IrRhZnGa (F-43m) by PBEsol → ΔHf -0.49 eV per atom